DFT results

Q: What does r2SCAN with half a core hole give for an O atom (of a hydroxyl; neighbours In at 2.25 Å (which has 5 O), In at 2.30 Å (6 O), In at 2.35 Å (6 O); H at 0.996 Å; 1.0 Å from the defect) at interstitial H (charge +1; as a hydroxyl; nearest metals In at 2.6 Å, In at 2.6 Å, In at 2.9 Å, In at 3.0 Å and In at 3.2 Å) in amorphous In2O3 (a-In2O3) (1 eV broadening, energy scale calibrated to ZnO's measured peak) (remark: such values missed their lab check; a learned potential made the glass)?
A: The O K-edge onset energy (σ = 0.25 Mb) is 533.09 eV, the E_centroid (O K-edge XAS, 528–548 eV) is 539.56 eV, the position of the 1st of 2 absorption peaks at the O K edge is 534.9 eV and the photon energy of O K-edge absorption peak 2 of 2 is 540.1 eV.

Task: estimate the transition-state theory on rev-vdW-DF2//r2SCAN+rVV10 result for the reaction HfCpCl3 → C5H4Cl3Hf* + H* (by C-H scission; HfCpCl3 = trichloro(cyclopentadienyl)hafnium) on pristine Mo(110) (1.12 nm² cell, gas at 10 Pa) (remark: this method missed its lab check on sticking probabilities; a lower path may exist; other bonds change too; with estimated vibrations).
Answer: common logarithm of the rate coefficient for the reverse process (per second) at 250 °C 5.9 and log10 of the reaction probability at 250 °C 0.0